MnPtGe (P6₃/mmc, No. 194) was studied in LDA, where its DOS near EF (about ±0.2 eV) equals 0.687 states/eV per atom, its electron spin polarization in an energy window around EF equals -18.33 %, its maximum atom-resolved spin moment equals 3.088 μ_B and its orbital magnetic moment of the most magnetic element equals 0.019 μ_B.

Fe2Co2Sn (R-3m) was studied in HSE, where its DOS near EF (about ±0.2 eV) equals 0.314 states/eV per atom, its electron spin polarization in an energy window around EF equals -35.41 % and its maximum atom-resolved spin moment equals 3.137 μ_B.

NiCuAl₂ (P4/mmm, No. 123) was studied in optB88-vdW, where its DOS near EF (about ±0.2 eV) equals 0.235 states/eV per atom and its Fermi-surface average of vF equals 9.164 10⁵ m/s.

Within r²SCAN-L, Ta₂GaSe₂ (R3̄m, No. 166) is found to have a DOS near EF (about ±0.2 eV) of 0.452 states/eV per atom.